Simulation summary

| Compound | System | Method | Remark | Result |
|---|---|---|---|---|
| amorphous Si₃N₄ with 4.3 NH₂ and 4.3 NH per 100 Å² of surface | methanethiol adsorbed, 1.16 nm² cell, gas at 10 Pa | transition-state theory on rev-vdW-DF2//r2SCAN+rVV10 | not checked against measurements; one patch of a glass that a learned potential made; the slab has a lower form | log10 of the equilibrium fractional coverage by the intact molecule at 250 °C, ignoring reactions -6.8 |
| pristine W(110) | MoOCl4 adsorbed on a full inhibitor layer of butylphosphonic acid (bound by BuPO3H2 → PC4H10O3* + ½ H2; 5.4 per nm²), less one molecule per cell,, 1.48 nm² cell, gas at 10 Pa | transition-state theory on r2SCAN+rVV10 | not checked against measurements; each molecule is taken to wait as the bound ion; the adsorbed precursor is ionized, so this holds only at about one per cell; the reference layer relaxed to a lower form; with estimated vibrations | log10 of the equilibrium fractional coverage by the intact molecule at 400 °C, ignoring reactions 0.0 |
| a-SiO₂ with a surface OH coverage of 4.1 per nm² | (cyclopentadienyl)tris(dimethylamido)hafnium adsorbed on a full inhibitor layer of butylphosphonic acid (bound by BuPO3H2 + OH* → PC4H10O3* + H2O; 3.4 per nm²), less one molecule per cell,, 1.45 nm² cell, gas at 10 Pa | transition-state theory on ωB97M-V//r2SCAN+rVV10 | not checked against measurements; one patch of a glass that a learned potential made; the slab has a lower form; with estimated vibrations | log10 of the equilibrium fractional coverage by the intact molecule at 250 °C, ignoring reactions -4.5 |
| pristine Cu(111) | tricarbonyl(2,3-dimethylbutadiene)ruthenium adsorbed on a full inhibitor layer of butanethiol (bound by BuSH → C4H9S* + ½ H2; 6.1 per nm²), less one molecule per cell,, 1.48 nm² cell, gas at 10 Pa | transition-state theory on r2SCAN+rVV10 | not checked against measurements; with estimated vibrations | log10 of the equilibrium fractional coverage by the intact molecule at 250 °C, ignoring reactions -9.5 |
| pristine Ru(0001) | MoO2Cl2 adsorbed on a full inhibitor layer of butanethiol (bound by BuSH → C4H9S* + ½ H2; 5.7 per nm²), 1.57 nm² cell, gas at 10 Pa | transition-state theory on r2SCAN+rVV10 | not checked against measurements; it binds more strongly between the inhibitors; rates may be too high at low temperature; with estimated vibrations | log10 of the equilibrium fractional coverage by the intact molecule at 400 °C, ignoring reactions -8.6 |
| amorphous TiO2 with 4.1 OH per nm² | bis(ethylbenzene)molybdenum adsorbed, 1.46 nm² cell, gas at 10 Pa | transition-state theory on optB88-vdW//r2SCAN+rVV10 | not checked against measurements; an electron probably moves on adsorption; one patch of a glass that a learned potential made; the adsorbed molecule is an ion | log10 of the equilibrium fractional coverage by the intact molecule at 250 °C, ignoring reactions 0.0 |
| Si(100)-(2×1), with one H on each dimer atom | (cyclopentadienyl)trimethoxohafnium adsorbed, 1.18 nm² cell, gas at 10 Pa | transition-state theory on optB88-vdW//r2SCAN+rVV10 | not checked against measurements | log10 of the equilibrium fractional coverage by the intact molecule at 250 °C, ignoring reactions -9.3 |
| a-Al₂O₃ with a surface OH coverage of 7.2 per nm² | Mo(CO)6 adsorbed on a full inhibitor layer of acetylacetone (enol) (bound by Hacac + OH* → C5H7O2* + H2O; 3.6 per nm²), less one molecule per cell,, 1.11 nm² cell, gas at 10 Pa | transition-state theory on r2SCAN+rVV10 | not checked against measurements; one patch of a glass that a learned potential made; the slab has a lower form; with estimated vibrations | log10 of the equilibrium fractional coverage by the intact molecule at 250 °C, ignoring reactions -8.5 |
| clean (100)-oriented TiN surface | bis(ethylcyclopentadienyl)ruthenium adsorbed on a full inhibitor layer of 1,3-dimethylimidazol-2-ylidene (bound by IMe → C5H7N2* + ½ H2; 3.4 per nm²), less one molecule per cell,, 1.78 nm² cell, gas at 10 Pa | transition-state theory on optB88-vdW//r2SCAN+rVV10 | not checked against measurements; with estimated vibrations | log10 of the equilibrium fractional coverage by the intact molecule at 250 °C, ignoring reactions -4.0 |
| pristine C54-TiSi₂(001) | tricarbonyl(trimethylenemethane)ruthenium adsorbed on a full inhibitor layer of butanethiol (bound by BuSH → C4H9S* + H*; 5.1 per nm²), 1.57 nm² cell, gas at 10 Pa | transition-state theory on rev-vdW-DF2//r2SCAN+rVV10 | not checked against measurements; the slab has a lower form; with estimated vibrations | log10 of the equilibrium fractional coverage by the intact molecule at 250 °C, ignoring reactions -11.3 |
| pristine Pt(111) | HfCl4 adsorbed on a full inhibitor layer of ethanol (bound by EtOH → C2H5O* + ½ H2; 4.2 per nm²), less one molecule per cell,, 1.67 nm² cell, gas at 10 Pa | transition-state theory on rev-vdW-DF2//r2SCAN+rVV10 | not checked against measurements; with estimated vibrations | log10 of the equilibrium fractional coverage by the intact molecule at 250 °C, ignoring reactions -0.2 |
| a-HfO₂ with a surface OH coverage of 6.7 per nm² | MoO2Cl2 adsorbed on a full inhibitor layer of trimethoxy(propyl)silane (bound by Si(nPr)(OMe)3 + H* → SiC5H13O2* + CH4O; 2.5 per nm²), less one molecule per cell,, 1.19 nm² cell, gas at 10 Pa | transition-state theory on optB88-vdW//r2SCAN+rVV10 | not checked against measurements; one patch of a glass that a learned potential made; with estimated vibrations | log10 of the equilibrium fractional coverage by the intact molecule at 400 °C, ignoring reactions -1.4 |
| bare Mo(110) | diethylzinc adsorbed on a full inhibitor layer of (dimethylamino)trimethylsilane (bound by SiMe3(NMe2) → SiC5H14N* + ½ H2; 2.0 per nm²), less one molecule per cell,, 1.54 nm² cell, gas at 10 Pa | transition-state theory on r2SCAN+rVV10 | not checked against measurements; with estimated vibrations | log10 of the equilibrium fractional coverage by the intact molecule at 250 °C, ignoring reactions 0.0 |
| Cu₂O(100) with bridging OH at an areal density of 5.6/nm², standing in for copper's native oxide | tetrakis(tert-butoxo)hafnium adsorbed, 1.43 nm² cell, gas at 10 Pa | transition-state theory on rev-vdW-DF2//r2SCAN+rVV10 | not checked against measurements; crowded by its periodic images; includes a rearrangement of the surface | log10 of the equilibrium fractional coverage by the intact molecule at 250 °C, ignoring reactions -11.5 |
| a-Ta₂O₅ with a surface OH coverage of 4.7 per nm² | MoO2Cl2 adsorbed on a full inhibitor layer of ethanol (bound by EtOH + OH* → C2H5O* + H2O; 4.7 per nm²), less one molecule per cell,, 1.27 nm² cell, gas at 10 Pa | transition-state theory on HSE06-D3(BJ)//r2SCAN+rVV10 | not checked against measurements; one patch of a glass that a learned potential made; the slab has a lower form; with estimated vibrations | log10 of the equilibrium fractional coverage by the intact molecule at 400 °C, ignoring reactions -7.3 |
| amorphous WO₃ with 4.1 × 10¹⁴ OH/cm² (model of W native oxide) | (dimethylamino)trimethylsilane adsorbed, 1.46 nm² cell, gas at 10 Pa | transition-state theory on HSE06-D3(BJ)//r2SCAN+rVV10 | not checked against measurements; one patch of a glass that a learned potential made | log10 of the equilibrium fractional coverage by the intact molecule at 250 °C, ignoring reactions -10.6 |